Relaxed structures from a DFT study of interstitial O near the interface of Al2O3 on 4H-SiC(0001)

They can include metastable forms and reference structures, such as a clean host or a free molecule. Learned potentials proposed many of the starting structures, and made any amorphous part.

A periodic cell (Al50C75H4O82Si75, charge +2), relaxed in r2SCAN:
286
Lattice="11.0974 0 0 -0.4268 11.0892 0 0.2194 0.2714 24.2736" pbc="T T T"
C 8.161 0.76 0.117
C 4.258 4.369 0.124
C 10.309 3.044 0.213
C 7.297 3.708 0.201
C 6.468 6.612 0.192
C 3.411 7.469 0.247
C 0.417 8.172 0.203
C 5.569 9.589 0.161
C 0.039 0.05 0.288
C 5.157 1.466 0.299
C 8.662 8.877 0.25
C 2.564 10.438 0.263
C 2.193 2.289 0.354
C 1.275 5.196 0.364
C 9.444 5.944 0.421
Si 4.712 6.109 0.661
Si 6.882 8.361 0.734
Si 6.472 0.225 0.783
Si 8.591 2.486 0.775
Si 5.591 3.219 0.804
Si 1.681 6.98 0.845
Si 8.981 10.648 0.844
Si 0.439 1.801 0.867
Si 7.715 5.411 0.876
Si 3.897 9.175 0.851
Si 0.854 9.857 0.873
Si 3.472 1.031 0.963
Si 2.617 4.005 0.967
Si 10.687 4.702 1.037
Si 9.897 7.663 0.979
C 4.697 6.115 2.59
C 6.456 0.26 2.722
C 8.586 2.492 2.72
C 5.584 3.216 2.725
C 6.882 8.397 2.698
C 3.459 1.012 2.816
C 0.475 1.766 2.77
C 2.595 3.972 2.822
C 7.714 5.442 2.781
C 1.733 6.938 2.772
C 9.859 7.678 2.844
C 3.887 9.156 2.764
C 0.907 9.889 2.779
C 9.007 10.632 2.753
C 10.702 4.713 2.876
Si 5.152 7.831 3.032
Si 6.883 1.994 3.349
Si 6.007 4.931 3.334
Si 1.74 0.527 3.411
Si 9.855 1.275 3.384
Si 3.895 2.747 3.414
Si 0.887 3.474 3.444
Si 8.983 4.207 3.423
Si 3.008 5.701 3.362
Si 8.14 7.173 3.401
Si 2.179 8.658 3.408
Si 10.288 9.413 3.414
Si 7.302 10.137 3.364
Si 4.338 10.879 3.4
Si 0.04 6.449 3.454
O 5.033 7.394 4.765
C 1.747 0.544 5.309
C 9.865 1.304 5.292
C 6.885 2.016 5.268
C 3.887 2.768 5.307
C 0.884 3.49 5.325
C 8.993 4.245 5.314
C 6.021 4.929 5.257
C 2.995 5.687 5.279
C 0.053 6.463 5.335
C 8.133 7.212 5.311
C 2.204 8.679 5.321
C 10.296 9.428 5.31
C 7.335 10.206 5.28
C 4.322 10.954 5.303
C 5.28 8.378 5.645
Si 6.465 0.322 5.936
Si 3.434 1.07 5.944
Si 0.469 1.774 5.948
Si 8.577 2.523 5.934
Si 5.609 3.215 5.92
Si 2.575 3.967 5.939
Si 7.719 5.475 5.933
Si 4.673 5.946 5.919
Si 9.875 7.702 5.943
Si 9.047 10.684 5.939
Si 10.707 4.734 5.951
Si 1.755 6.954 5.957
Si 0.895 9.917 5.951
Si 7.064 8.537 6.06
Si 3.773 9.348 6.076
C 6.447 0.314 7.814
C 3.456 1.063 7.824
C 0.479 1.789 7.829
C 8.57 2.531 7.819
C 5.608 3.279 7.803
C 2.61 4.015 7.819
C 10.715 4.745 7.829
C 7.731 5.497 7.806
C 4.758 6.282 7.752
C 1.762 6.96 7.832
C 9.868 7.718 7.818
C 0.906 9.919 7.834
C 9.016 10.677 7.821
C 6.909 8.477 7.901
C 3.866 9.233 7.92
Si 4.32 4.495 8.442
Si 8.146 0.808 8.464
Si 5.17 1.555 8.45
Si 2.185 2.293 8.471
Si 10.281 3.014 8.455
Si 7.312 3.786 8.47
Si 1.323 5.235 8.475
Si 9.441 5.996 8.461
Si 6.48 6.726 8.468
Si 3.449 7.478 8.474
Si 0.476 8.19 8.475
Si 8.624 8.962 8.505
Si 5.604 9.705 8.522
Si 2.578 10.459 8.525
Si 10.725 11.153 8.466
C 5.172 1.57 10.313
C 10.269 3.002 10.33
C 4.327 4.517 10.326
C 9.452 6.016 10.325
C 6.461 6.723 10.342
C 10.728 11.137 10.344
C 8.12 0.8 10.352
C 2.198 2.302 10.37
C 7.317 3.813 10.375
C 1.325 5.223 10.37
C 3.459 7.46 10.36
C 0.485 8.178 10.361
C 8.588 8.96 10.36
C 5.588 9.681 10.401
C 2.598 10.451 10.404
Si 0.475 1.784 10.931
Si 8.552 2.524 10.921
Si 5.62 3.287 10.942
Si 8.999 10.683 10.948
Si 6.407 0.323 11.012
Si 3.484 1.091 10.994
Si 2.62 4.026 10.963
Si 10.685 4.742 10.96
Si 7.782 5.556 11.049
Si 4.765 6.24 10.964
Si 1.75 6.934 10.987
Si 9.864 7.729 10.996
Si 6.877 8.441 11.025
Si 3.877 9.187 10.991
Si 0.898 9.896 10.992
H 0.518 1.742 12.402
O 10.574 4.688 12.539
H 4.74 6.204 12.451
O 6.182 0.379 12.635
O 8.423 2.472 12.572
O 5.595 3.219 12.605
O 2.779 4.04 12.633
O 1.834 6.886 12.641
O 9.75 7.899 12.641
O 6.904 8.296 12.616
O 3.77 9.272 12.633
O 0.876 9.68 12.625
O 9.069 10.76 12.573
O 3.629 1.174 12.659
O 7.985 5.725 12.67
Al 4.252 10.844 13.508
Al 3.999 2.914 13.594
Al 8.109 7.44 13.583
Al 9.358 4.119 13.683
Al 1.988 8.488 13.719
Al 10.178 9.438 13.733
Al 9.577 1.054 13.793
Al 6.901 2.375 13.772
Al 2.552 5.44 13.955
O 10.336 2.636 14.135
O 10.51 11.135 14.42
O 7.967 1.042 14.62
O 5.145 1.958 14.644
O 7.737 3.784 14.6
O 8.69 8.929 14.628
O 2.708 10.161 14.612
O 3.933 4.411 14.739
O 2.871 7.101 14.741
O 0.458 8.729 14.798
O 2.061 1.737 14.871
Al 1.12 11.114 14.898
O 1.259 4.581 14.964
Al 0.711 2.835 15.067
O 9.758 5.254 15.055
O 5.155 10.47 15.144
O 7.613 6.833 15.247
Al 7.928 5.149 15.741
Al 6.693 11.185 15.789
Al 0.129 5.516 15.991
Al 3.829 9.623 16.08
Al 8.142 8.391 16.232
Al 4.75 1.391 16.259
Al 4.449 4.415 16.426
Al 2.847 7.175 16.503
O 10.956 2.394 16.627
Al 0.377 8.619 16.626
O 0.597 10.706 16.623
O 0.987 6.893 16.663
O 6.242 4.401 16.759
O 4.537 8.01 16.819
O 6.407 1.386 16.9
O 2.317 8.897 16.863
O 7.367 10.017 16.907
O 3.474 11.134 17.033
O 4.064 2.793 17.136
O 9.701 8.458 17.154
O 8.886 5.064 17.32
O 3.262 5.547 17.273
Al 0.232 0.963 17.581
O 0.341 4.702 17.636
Al 6.857 2.955 17.685
Al 10.034 3.571 17.747
O 7.295 7.446 17.721
Al 1.921 10.463 17.864
O 8.531 2.619 18.088
Al 5.63 7.774 18.198
O 1.849 1.126 18.386
Al 1.874 5.179 18.404
Al 8.65 6.48 18.359
Al 3.291 2.134 18.577
O 0.575 9.073 18.611
O 9.662 11.209 18.552
Al 7.114 10.308 18.687
O 5.538 9.476 18.887
Al 9.892 9.081 18.969
O 10.641 2.593 19.216
O 2.388 3.571 19.205
O 6.167 3.447 19.35
Al 9.149 1.455 19.396
O 9.825 7.243 19.425
O 2.675 10.017 19.37
O 4.606 1.184 19.462
O 5.361 6.442 19.498
O 7.365 0.807 19.564
O 8.182 9.298 19.613
O 1.682 6.439 19.678
Al 4.299 10.469 19.655
O 8.14 5.502 19.764
Al 1.774 8.409 19.813
Al 6.479 5.102 19.922
Al 1.023 2.82 20.09
Al 5.936 2.022 20.429
O 3.388 8.125 20.573
Al 9.433 6.275 20.913
O 1.51 1.347 21.035
Al 4.416 6.87 21.02
O 10.205 9.684 20.964
O 9.617 1.156 21.203
O 0.675 4.16 21.174
Al 1.493 5.799 21.411
Al 8.513 9.171 21.397
O 4.507 10.327 21.426
Al 11.152 0.253 21.481
O 1.364 9.055 21.508
O 4.417 2.527 21.589
O 3.411 5.459 21.588
O 11.013 6.82 21.742
O 8.282 7.385 21.707
O 7.197 2.32 21.794
O 6.442 5.126 21.767
O 5.71 7.858 21.845
O 9.244 4.671 22.015
Al 3.022 9.317 22
O 7.267 10.342 21.969
Al 2.984 1.41 22.098
Al 8.254 0.927 22.365
Al 7.652 3.938 22.498
Al 6.879 6.762 22.53
Al -0.017 8.51 22.504
Al 5.746 9.58 22.454
Al 3.918 4.028 22.567
Al 10.839 4.17 22.712
O 2.744 10.934 23.026
O 0.384 0.318 23.141
O 3.494 8.037 23.108
O 9.358 9.129 23.121
O 2.586 2.778 23.158
O 1.222 5.225 23.213
H 5.348 1.724 23.478
H 9.723 6.268 23.608

A periodic cell (Al50C75H4O82Si75, charge +1, net moment 1 μB), relaxed in r2SCAN:
286
Lattice="11.0974 0 0 -0.4268 11.0892 0 0.2194 0.2714 24.2736" pbc="T T T"
C 8.178 0.784 0.116
C 5.589 9.616 0.148
C 10.325 3.064 0.221
C 7.312 3.732 0.21
C 4.28 4.415 0.16
C 6.488 6.64 0.196
C 0.452 8.188 0.2
C 8.708 8.906 0.2
C 0.067 0.081 0.275
C 5.175 1.504 0.315
C 3.43 7.494 0.25
C 2.59 10.463 0.259
C 2.215 2.318 0.373
C 1.292 5.217 0.376
C 9.46 5.963 0.425
Si 4.738 6.164 0.717
Si 6.936 8.398 0.699
Si 6.485 0.25 0.787
Si 8.604 2.507 0.785
Si 5.607 3.257 0.836
Si 9.011 10.674 0.828
Si 0.46 1.827 0.877
Si 7.727 5.435 0.889
Si 1.71 6.996 0.859
Si 3.919 9.196 0.854
Si 0.878 9.883 0.866
Si 3.493 1.054 0.977
Si 2.639 4.036 0.994
Si 10.703 4.723 1.048
Si 9.926 7.686 0.965
C 6.996 8.453 2.592
C 6.467 0.282 2.723
C 8.595 2.51 2.725
C 4.733 6.21 2.666
C 3.892 9.182 2.741
C 9.047 10.669 2.731
C 3.479 1.034 2.83
C 0.497 1.794 2.775
C 5.599 3.264 2.756
C 2.621 4.008 2.846
C 7.726 5.464 2.787
C 1.757 6.95 2.78
C 9.906 7.698 2.823
C 0.925 9.913 2.766
C 10.713 4.727 2.883
Si 5.277 7.954 3.116
Si 7.346 10.168 3.337
Si 1.756 0.545 3.414
Si 9.875 1.3 3.385
Si 6.886 2.018 3.361
Si 3.911 2.769 3.432
Si 8.988 4.223 3.429
Si 6.006 5.001 3.378
Si 3.049 5.741 3.407
Si 8.191 7.197 3.37
Si 2.188 8.675 3.401
Si 10.308 9.434 3.403
Si 4.346 10.872 3.405
Si 0.907 3.498 3.458
Si 0.065 6.461 3.454
C 5.636 8.056 4.895
C 1.747 0.543 5.31
C 9.87 1.311 5.291
C 6.858 2.021 5.276
C 3.889 2.746 5.323
C 0.882 3.486 5.336
C 8.976 4.237 5.318
C 5.976 5.041 5.301
C 2.979 5.67 5.317
C 0.054 6.444 5.333
C 8.239 7.191 5.276
C 2.101 8.678 5.312
C 10.279 9.437 5.298
C 7.365 10.213 5.254
C 4.318 10.822 5.315
O 4.531 7.757 5.7
Si 6.458 0.281 5.919
Si 3.451 1.023 5.944
Si 0.465 1.774 5.946
Si 8.564 2.513 5.931
Si 5.592 3.255 5.936
Si 7.72 5.497 5.929
Si 9.903 7.697 5.93
Si 7.085 8.496 5.9
Si 0.854 9.923 5.943
Si 9.032 10.692 5.919
Si 2.572 3.951 5.953
Si 10.695 4.723 5.951
Si 1.724 6.931 5.962
Si 4.598 6.036 6.066
Si 3.669 9.239 6.066
C 6.43 0.284 7.8
C 3.446 1.032 7.826
C 0.462 1.765 7.83
C 8.553 2.511 7.819
C 5.592 3.258 7.821
C 2.594 3.981 7.84
C 10.697 4.725 7.832
C 7.717 5.482 7.807
C 1.737 6.937 7.844
C 9.852 7.701 7.807
C 6.844 8.425 7.772
C 0.883 9.902 7.832
C 8.991 10.657 7.805
C 4.706 6.18 7.887
C 3.832 9.179 7.892
Si 5.161 1.526 8.443
Si 8.564 8.929 8.446
Si 8.125 0.783 8.45
Si 2.168 2.261 8.472
Si 10.264 2.992 8.451
Si 7.296 3.769 8.469
Si 4.298 4.45 8.502
Si 1.306 5.207 8.48
Si 9.423 5.98 8.454
Si 6.443 6.695 8.46
Si 3.422 7.431 8.513
Si 0.453 8.172 8.473
Si 5.576 9.659 8.462
Si 2.565 10.425 8.514
Si 10.699 11.128 8.458
C 8.099 0.776 10.342
C 5.158 1.54 10.311
C 10.251 2.979 10.33
C 9.436 5.996 10.321
C 6.444 6.7 10.343
C 8.551 8.932 10.319
C 10.705 11.109 10.337
C 2.177 2.269 10.378
C 7.3 3.792 10.381
C 4.305 4.469 10.378
C 1.309 5.195 10.38
C 3.431 7.431 10.391
C 0.463 8.156 10.362
C 5.565 9.643 10.362
C 2.582 10.421 10.398
Si 0.452 1.754 10.925
Si 8.533 2.498 10.915
Si 8.974 10.651 10.926
Si 6.387 0.282 10.99
Si 3.47 1.06 10.989
Si 5.606 3.252 10.955
Si 2.598 3.99 10.983
Si 10.667 4.721 10.956
Si 7.766 5.538 11.046
Si 4.748 6.208 10.976
Si 1.724 6.908 10.998
Si 9.835 7.715 10.974
Si 6.853 8.417 11.006
Si 3.86 9.158 10.984
Si 0.88 9.874 10.982
H 0.483 1.71 12.398
O 10.562 4.674 12.537
H 4.734 6.186 12.465
O 6.165 0.321 12.615
O 8.414 2.443 12.571
O 5.592 3.183 12.62
O 9.725 7.896 12.623
O 6.89 8.289 12.602
O 3.751 9.246 12.63
O 0.864 9.669 12.621
O 9.053 10.735 12.557
O 3.621 1.148 12.659
O 2.746 4.006 12.658
O 7.977 5.71 12.672
O 1.806 6.86 12.656
Al 4.244 10.816 13.496
Al 3.981 2.887 13.6
Al 8.094 7.437 13.57
Al 9.347 4.119 13.682
Al 1.983 8.477 13.71
Al 10.165 9.432 13.713
Al 9.56 1.05 13.764
Al 6.896 2.375 13.778
Al 2.542 5.428 13.953
O 10.319 2.63 14.137
O 10.495 11.132 14.403
O 7.954 1.034 14.612
O 7.733 3.781 14.604
O 8.683 8.922 14.622
O 2.701 10.153 14.607
O 5.136 1.945 14.653
O 3.926 4.399 14.742
O 2.872 7.093 14.739
O 0.449 8.726 14.791
O 2.049 1.731 14.86
Al 1.108 11.104 14.876
O 1.251 4.576 14.971
Al 0.699 2.832 15.057
O 9.754 5.249 15.059
O 5.154 10.45 15.137
O 7.606 6.831 15.243
Al 7.927 5.151 15.744
Al 6.684 11.176 15.781
Al 0.125 5.515 15.993
Al 3.826 9.619 16.073
Al 8.14 8.39 16.228
Al 4.746 1.39 16.268
Al 4.445 4.412 16.426
Al 2.847 7.173 16.499
O 10.956 2.405 16.628
Al 0.373 8.618 16.618
O 0.594 10.704 16.608
O 0.985 6.893 16.66
O 6.238 4.396 16.76
O 4.534 8.007 16.823
O 6.406 1.382 16.902
O 2.315 8.895 16.853
O 7.368 10.017 16.901
O 3.476 11.129 17.028
O 4.061 2.792 17.143
O 9.699 8.455 17.155
O 8.885 5.078 17.326
O 3.26 5.546 17.273
Al 0.232 0.963 17.562
O 0.338 4.713 17.643
Al 6.853 2.954 17.691
O 7.292 7.449 17.718
Al 10.033 3.581 17.751
Al 1.919 10.462 17.853
O 8.53 2.63 18.085
Al 5.63 7.782 18.203
O 1.847 1.124 18.37
Al 1.873 5.189 18.406
Al 8.658 6.5 18.363
O 9.654 11.227 18.531
Al 3.281 2.137 18.584
O 0.583 9.079 18.599
Al 7.119 10.317 18.681
O 5.54 9.488 18.879
Al 9.903 9.102 18.976
O 10.636 2.615 19.224
O 2.382 3.579 19.203
Al 9.151 1.465 19.395
O 6.171 3.462 19.354
O 9.835 7.257 19.431
O 2.683 10.023 19.358
O 4.604 1.199 19.467
O 5.363 6.457 19.508
O 7.369 0.816 19.559
O 8.181 9.299 19.604
O 1.693 6.448 19.681
Al 4.305 10.481 19.653
O 8.143 5.527 19.77
Al 1.782 8.424 19.815
Al 6.484 5.118 19.931
Al 1.016 2.844 20.099
Al 5.93 2.044 20.444
O 3.393 8.139 20.577
Al 9.443 6.293 20.922
O 10.221 9.727 20.897
O 1.529 1.372 21.022
Al 4.426 6.892 21.043
O 9.628 1.172 21.199
O 0.683 4.179 21.184
Al 1.515 5.809 21.421
Al 8.546 9.194 21.387
O 4.525 10.336 21.418
Al 11.169 0.27 21.474
O 1.374 9.085 21.508
O 4.43 2.554 21.598
O 3.426 5.471 21.595
O 11.035 6.835 21.741
O 8.303 7.41 21.726
O 7.209 2.339 21.792
O 6.452 5.144 21.774
O 5.731 7.88 21.841
O 9.255 4.692 22.02
Al 3.038 9.335 22.01
O 7.296 10.358 21.965
Al 2.987 1.44 22.11
Al 8.27 0.947 22.369
Al 7.662 3.956 22.511
Al 6.892 6.783 22.542
Al 0.03 8.502 22.524
Al 5.77 9.604 22.451
Al 3.944 4.057 22.598
Al 10.85 4.194 22.728
O 2.767 10.959 23.017
O 0.429 0.396 23.127
O 3.506 8.032 23.099
O 9.436 9.181 23.078
O 2.613 2.81 23.174
O 1.238 5.246 23.222
H 5.363 1.774 23.494
H 9.726 6.274 23.61

A periodic cell (Al50C75H4O82Si75, charge +1, net moment 1 μB), relaxed in r2SCAN:
286
Lattice="11.0974 0 0 -0.4268 11.0892 0 0.2194 0.2714 24.2736" pbc="T T T"
C 8.163 0.765 0.121
C 4.26 4.373 0.123
C 10.311 3.049 0.216
C 7.299 3.713 0.206
C 6.469 6.619 0.196
C 3.415 7.472 0.247
C 0.421 8.173 0.207
C 8.667 8.882 0.242
C 5.573 9.596 0.156
C 0.043 0.056 0.288
C 5.16 1.47 0.3
C 2.569 10.44 0.259
C 2.195 2.294 0.355
C 1.278 5.201 0.37
C 9.444 5.948 0.425
Si 4.714 6.114 0.683
Si 6.886 8.37 0.741
Si 6.473 0.227 0.791
Si 8.592 2.491 0.783
Si 5.59 3.224 0.812
Si 8.986 10.651 0.846
Si 0.442 1.806 0.872
Si 7.713 5.419 0.886
Si 1.689 6.983 0.855
Si 3.904 9.178 0.856
Si 0.859 9.861 0.877
Si 3.474 1.034 0.963
Si 2.621 4.01 0.973
Si 10.69 4.708 1.044
Si 9.897 7.668 0.984
C 4.698 6.115 2.591
C 6.46 0.263 2.727
C 8.588 2.499 2.724
C 5.585 3.218 2.727
C 6.898 8.414 2.671
C 3.886 9.174 2.744
C 3.459 1.021 2.814
C 0.477 1.772 2.772
C 2.595 3.977 2.824
C 7.712 5.449 2.786
C 1.739 6.943 2.776
C 9.859 7.682 2.848
C 0.911 9.892 2.78
C 9.014 10.64 2.753
C 10.704 4.718 2.88
Si 5.16 7.832 3.122
Si 6 4.938 3.349
Si 1.743 0.532 3.412
Si 9.858 1.282 3.388
Si 6.883 1.998 3.354
Si 3.895 2.755 3.419
Si 8.982 4.216 3.427
Si 3.019 5.706 3.379
Si 8.129 7.188 3.397
Si 2.198 8.665 3.404
Si 10.294 9.417 3.414
Si 7.31 10.136 3.366
Si 4.334 10.884 3.402
Si 0.89 3.48 3.45
Si 0.044 6.457 3.456
C 5.072 7.469 4.902
C 1.749 0.548 5.309
C 9.872 1.311 5.294
C 6.888 2.013 5.27
C 3.881 2.776 5.309
C 0.882 3.488 5.33
C 8.993 4.254 5.317
C 6.02 4.896 5.263
C 2.975 5.667 5.286
C 0.045 6.474 5.337
C 8.09 7.231 5.312
C 2.251 8.678 5.321
C 10.309 9.431 5.31
C 7.358 10.207 5.285
C 4.31 10.975 5.307
O 5.32 8.587 5.704
Si 6.471 0.326 5.927
Si 3.441 1.084 5.937
Si 0.468 1.778 5.945
Si 8.578 2.527 5.931
Si 5.607 3.213 5.92
Si 2.575 3.972 5.939
Si 10.708 4.737 5.949
Si 7.697 5.473 5.928
Si 4.686 6.003 5.908
Si 9.862 7.711 5.944
Si 0.913 9.918 5.949
Si 9.051 10.695 5.931
Si 1.768 6.947 5.952
Si 7.046 8.582 6.058
Si 3.808 9.389 6.067
C 6.448 0.31 7.812
C 3.455 1.06 7.824
C 0.48 1.785 7.829
C 8.571 2.529 7.819
C 5.606 3.271 7.808
C 2.609 4.009 7.825
C 10.715 4.744 7.83
C 7.728 5.494 7.806
C 4.749 6.242 7.782
C 1.761 6.957 7.831
C 9.865 7.716 7.818
C 0.909 9.915 7.833
C 9.017 10.673 7.819
C 6.904 8.469 7.879
C 3.872 9.223 7.894
Si 5.171 1.552 8.447
Si 4.322 4.5 8.448
Si 8.147 0.804 8.458
Si 2.186 2.291 8.469
Si 10.282 3.012 8.451
Si 7.308 3.783 8.465
Si 1.326 5.231 8.47
Si 9.437 5.993 8.456
Si 6.464 6.717 8.461
Si 3.459 7.462 8.462
Si 0.477 8.185 8.469
Si 8.612 8.954 8.498
Si 5.604 9.698 8.515
Si 2.585 10.45 8.515
Si 10.726 11.149 8.46
C 5.173 1.563 10.314
C 10.27 2.999 10.329
C 4.326 4.504 10.339
C 9.453 6.013 10.324
C 6.462 6.719 10.344
C 10.729 11.132 10.341
C 8.12 0.796 10.35
C 2.197 2.296 10.373
C 7.317 3.809 10.376
C 1.327 5.218 10.371
C 3.459 7.457 10.357
C 0.484 8.174 10.359
C 8.585 8.954 10.357
C 5.588 9.674 10.399
C 2.601 10.443 10.399
Si 0.474 1.779 10.927
Si 8.552 2.519 10.916
Si 5.618 3.281 10.941
Si 9 10.675 10.941
Si 6.407 0.316 11.008
Si 3.485 1.084 10.989
Si 2.622 4.019 10.964
Si 10.687 4.74 10.956
Si 7.782 5.552 11.045
Si 4.763 6.233 10.96
Si 1.753 6.931 10.981
Si 9.863 7.728 10.99
Si 6.876 8.434 11.021
Si 3.877 9.179 10.985
Si 0.9 9.893 10.984
H 0.509 1.734 12.399
H 4.733 6.204 12.45
O 10.579 4.684 12.537
O 6.183 0.374 12.635
O 8.427 2.465 12.571
O 5.601 3.211 12.608
O 2.775 4.033 12.64
O 1.835 6.883 12.64
O 9.752 7.897 12.64
O 6.906 8.291 12.616
O 3.765 9.267 12.632
O 0.878 9.683 12.622
O 9.07 10.754 12.569
O 3.63 1.169 12.659
O 7.993 5.716 12.672
Al 4.25 10.841 13.502
Al 4.005 2.914 13.587
Al 8.113 7.437 13.578
Al 9.354 4.122 13.674
Al 1.994 8.489 13.708
Al 10.174 9.44 13.723
Al 9.574 1.057 13.782
Al 6.902 2.371 13.767
Al 2.552 5.439 13.947
O 10.331 2.638 14.137
O 10.501 11.135 14.421
O 7.966 1.041 14.619
O 5.141 1.957 14.647
O 7.736 3.781 14.6
O 8.692 8.925 14.628
O 2.709 10.158 14.612
O 3.934 4.41 14.74
O 2.872 7.1 14.74
O 0.461 8.74 14.795
O 2.051 1.725 14.878
Al 1.112 11.101 14.891
O 1.261 4.578 14.966
Al 0.708 2.832 15.064
O 9.758 5.253 15.053
O 5.155 10.466 15.143
O 7.613 6.832 15.246
Al 7.932 5.148 15.738
Al 6.69 11.185 15.787
Al 0.129 5.514 15.988
Al 3.828 9.622 16.077
Al 8.141 8.391 16.231
Al 4.745 1.391 16.26
Al 4.446 4.414 16.426
Al 2.844 7.174 16.501
O 10.953 2.398 16.629
Al 0.374 8.621 16.623
O 0.593 10.699 16.621
O 0.983 6.895 16.656
O 6.238 4.399 16.761
O 4.536 8.008 16.821
O 6.403 1.386 16.9
O 2.317 8.896 16.863
O 7.366 10.018 16.906
O 3.473 11.132 17.032
O 4.059 2.793 17.139
O 9.699 8.459 17.156
O 8.886 5.068 17.319
O 3.258 5.546 17.274
Al 0.23 0.961 17.573
O 0.34 4.706 17.637
Al 6.852 2.955 17.689
Al 10.032 3.574 17.749
O 7.291 7.447 17.72
Al 1.92 10.462 17.861
O 8.528 2.624 18.088
Al 5.627 7.775 18.204
O 1.846 1.125 18.378
Al 1.873 5.18 18.408
Al 8.647 6.483 18.36
O 9.657 11.218 18.546
Al 3.285 2.133 18.58
O 0.575 9.071 18.61
Al 7.114 10.311 18.686
O 5.536 9.48 18.884
Al 9.894 9.083 18.976
O 10.634 2.604 19.221
O 2.382 3.571 19.206
Al 9.147 1.459 19.398
O 6.162 3.451 19.353
O 9.824 7.243 19.425
O 2.671 10.023 19.371
O 4.604 1.185 19.461
O 5.358 6.447 19.505
O 7.364 0.81 19.559
O 8.18 9.297 19.61
O 1.681 6.441 19.681
Al 4.298 10.469 19.66
O 8.137 5.505 19.763
Al 1.775 8.412 19.816
Al 6.476 5.107 19.93
Al 1.015 2.828 20.097
Al 5.928 2.028 20.437
O 3.392 8.132 20.567
Al 9.431 6.277 20.918
O 10.207 9.696 20.942
O 1.507 1.351 21.029
Al 4.415 6.879 21.038
O 9.614 1.161 21.202
O 0.672 4.167 21.178
Al 1.495 5.803 21.419
Al 8.519 9.177 21.398
O 4.511 10.328 21.426
Al 11.149 0.257 21.482
O 1.364 9.052 21.51
O 4.413 2.53 21.587
O 3.411 5.459 21.586
O 11.013 6.823 21.741
O 8.282 7.39 21.708
O 7.197 2.325 21.793
O 6.444 5.132 21.77
O 5.717 7.866 21.844
O 9.243 4.675 22.015
Al 3.023 9.32 22.008
O 7.273 10.349 21.965
Al 2.977 1.415 22.102
Al 8.256 0.933 22.373
Al 7.651 3.944 22.508
Al 6.88 6.77 22.541
Al -0.007 8.504 22.52
Al 5.753 9.588 22.459
Al 3.917 4.031 22.576
Al 10.838 4.18 22.722
O 2.739 10.937 23.016
O 0.389 0.332 23.139
O 3.492 8.024 23.098
O 9.374 9.138 23.11
O 2.581 2.785 23.155
O 1.223 5.234 23.215
H 5.353 1.725 23.48
H 9.72 6.271 23.611
